Computed values

r²SCAN predicts that Ga2CuCa3 (Pnma, no. 62) has a mean Bader charge on calcium atoms of 1.32 e, a mean Bader charge on copper atoms of -0.93 e and a mean Bader charge on gallium atoms of -1.51 e.
r²SCAN gives PtMgF6 (R-3, no. 148) a mean Bader charge on magnesium atoms of 1.81 e, a mean Bader charge on platinum atoms of 2.10 e and a mean Bader charge on fluorine atoms of -0.65 e.
r²SCAN predicts that Cu4Er3Ge4 (Immm, no. 71) has a mean Bader charge on erbium atoms of 1.59 e, a mean Bader charge on copper atoms of -0.24 e and a mean Bader charge on germanium atoms of -0.95 e.
r²SCAN+rVV10 gives Bi3S4Cl (C2/m, no. 12) a mean Bader charge on bismuth atoms of 1.42 e, a mean Bader charge on sulfur atoms of -0.89 e and a mean Bader charge on chlorine atoms of -0.71 e.
r²SCAN gives YCu8Ag3 (R3m) a mean Bader charge on yttrium atoms of 1.69 e, a mean Bader charge on copper atoms of -0.16 e and a mean Bader charge on silver atoms of -0.12 e.
r²SCAN predicts that ScY2K3O6 (C2/m, no. 12) has a mean Bader charge on potassium atoms of 0.81 e, a mean Bader charge on yttrium atoms of 2.16 e, a mean Bader charge on scandium atoms of 2.07 e and a mean Bader charge on oxygen atoms of -1.47 e.
r²SCAN predicts that V5Si (Cmmm, no. 65) has a mean Bader charge on vanadium atoms of 0.26 e and a mean Bader charge on silicon atoms of -1.28 e.
r²SCAN+U gives CuBi2F11 (P-1, no. 2) a mean Bader charge on bismuth atoms of 2.81 e, a mean Bader charge on copper atoms of 1.53 e and a mean Bader charge on fluorine atoms of -0.65 e.